DFT results

r2SCAN+rVV10 gives Pu$_{2}$LiCs$_{3}$Br$_{9}$ in P-3m1 a Pu-projected spin moment magnitude from a calculation with spin-orbit coupling of 4.97 μ_B and a net μ$_{spin}$ (SOC) of 10.71 μB per formula unit. r2SCAN+U shifted to the HSE06 gap gives TiNiLa$_{2}$O$_{6}$ in R-3 a refractive index perpendicular to the c axis at 589 nm of 2.28 and a c-axis refractive index at 589 nm of 2.21. hybrid DFT (HSE06) gives Ni$_{2}$CoP$_{2}$O$_{8}$ in P2$_{1}$ a theoretical E$_{g}$^dir of 4.80 eV. r2SCAN+U predicts that FePdPt2O6 in Cmmm has a mean atoms-in-molecules (AIM) basin volume for Fe of 10.0 Å^3, a mean atoms-in-molecules (AIM) basin volume for Pd of 15.4 Å^3, a mean atoms-in-molecules (AIM) basin volume for Pt of 13.0 Å^3 and a mean atoms-in-molecules (AIM) basin volume for O of 10.1 Å^3. DFT (r2SCAN) gives HfZrMnRh in P4mm a C$_{11}$ of 315 GPa, a C$_{12}$ of 110 GPa, a C$_{13}$ of 107 GPa, a C$_{33}$ of 325 GPa, a C$_{44}$ of 63.1 GPa and a C$_{66}$ of 64.9 GPa. r2SCAN+rVV10 predicts that Ag2ScSn3Te6 in C2/m has a distance between the nearest scandium and tellurium atoms of 2.93 angstrom, a distance between the nearest silver and tellurium atoms of 2.98 angstrom and a distance between the nearest tin and tellurium atoms of 3.04 angstrom. DFT (r2SCAN) predicts that TiScLa$_{2}$S$_{6}$ in P2$_{1}$/c has a m$_{h}$* (∥ b) of 6.3 mₑ, an effective mass of holes at 3° to the c-axis of 11 mₑ and a m$_{h}$* (3° from a*) of 27 mₑ. r2SCAN+U gives CoCaSi$_{2}$O$_{6}$ in C2/c a hole effective mass along the c axis of 6.3 mₑ and a m$_{h}$* (∥ b) of 19 mₑ. DFT (r2SCAN) gives Ir$_{2}$CrNb in P4/mmm a maximum spin moment within an atomic sphere of 2.86 μ_B. r2SCAN+rVV10 predicts that Ac$_{2}$PrNa$_{3}$Te$_{6}$ in C2/m (remark: 4f levels left out) has an E$_{hull}$ of 4 meV atom⁻¹, a ρ$_{calc}$ of 5.60 g/cm^3 and a formation enthalpy with spin-orbit coupling of -1.603 eV/atom. DFT (r2SCAN) gives V3W2 in C2/m a partial DOS of V 3d states at E$_{F}$ per eV and V atom of 1.19 and a partial DOS of W 5d states at E$_{F}$ per eV and W atom of 0.50. r2SCAN+rVV10 gives AuRb$_{2}$Br$_{5}$ in I4mm a m$_{e}$* of 0.93 mₑ. r2SCAN+rVV10 gives C13H10N2O6S in P-1 an average C Bader charge of 0.16 e, an average H Bader charge of 0.20 e, an average O Bader charge of -1.03 e, an average N Bader charge of -0.54 e and an average S Bader charge of 3.20 e. DFT (r2SCAN) gives CsK2NbO4 in I-42m a DOS effective mass m$_{d}$* of the conduction band of 0.58 mₑ, a N$_{c}$ at 300 K of 1.1e+19 cm^-3, a ΔE to next CB of 1.56 eV, a hole mass of 11 mₑ, a density-of-states mass m$_{d}$* for holes of 16 mₑ and an effective density of states in the valence band at 300 K of 1.6e+21 cm^-3. DFT (r2SCAN) predicts that zinc phosphate in P2$_{1}$/c has a m$_{e}$* of 0.43 mₑ. hybrid DFT (HSE06) gives BaCaSbI in R-3m a theoretical E$_{g}$^dir of 2.53 eV, a theoretical fundamental gap including spin–orbit effects of 2.27 eV and a theoretical SOC-corrected minimum direct gap of 2.39 eV. DFT (r2SCAN) predicts that GaCa$_{3}$Ge$_{2}$ in Pnma has a DOS(E$_{F}$) of 0.51 per eV per atom. r2SCAN+rVV10 predicts that GdLiCs$_{2}$I$_{6}$ in Fm-3m has a ΔH$_{f}$ of -1.66 eV/atom. DFT (r2SCAN) predicts that SnRh$_{2}$LaGe in P4/nmm has an interband ε$_{2}$ at 0.5 eV of 39, an interband ε$_{2}$ at 0.75 eV of 45, an interband ε$_{2}$ at 1 eV of 43, an interband ε$_{2}$ at 1.25 eV of 26, an interband ε$_{2}$ at 1.5 eV of 16 and an interband ε$_{2}$ at 2 eV of 16. DFT (r2SCAN) predicts that Al$_{3}$Au$_{7}$La$_{2}$ in P2/m has a reflectance trough wavelength of 410 nm and a reflectance at the local minimum of the reflection spectrum of 39 %. r2SCAN+rVV10 gives C$_{8}$H$_{9}$Cl$_{2}$NO$_{4}$ in P-1 a bulk modulus divided by modulus of rigidity of 1.89, a longitudinal sound velocity v$_{L}$ of 3.83 km/s, a transverse acoustic velocity of 2.14 km/s, a Debye-averaged speed of sound of 2.38 km/s, a Debye temperature T$_{D}$ of 327 K and a minimum lattice thermal conductivity κ$_{min}$ of 0.96 W m-1 K-1. r2SCAN+rVV10 predicts that Y$_{6}$C$_{2}$Bi$_{3}$ in I4/mmm has a principal component of the electric field gradient at the carbon site of -0.25 ×10²¹ V/m² and a quadrupole asymmetry parameter for carbon of 0.00. r2SCAN+rVV10 shifted to the HSE06 gap gives C$_{9}$H$_{10}$AgNO$_{2}$ in P2$_{1}$ a refractive index n for 589 nm light polarised at 18° to the c axis of 1.76, an index of refraction for b-polarized light (589 nm) of 1.78 and a principal refractive index at 589 nm (34° from a) of 1.89. DFT (r2SCAN) predicts that the Mössbauer signal from 99Ru nuclei in Ru$_{3}$HfB in Pm-3m has a Ru IS vs. Ru metal of -0.18 mm/s, a ruthenium nuclear quadrupole coupling e²Qq of -0.70 mm/s, a principal component of the electric field gradient at the ruthenium site of -9.00 ×10²¹ V/m² and a quadrupole asymmetry parameter for ruthenium of 0.00.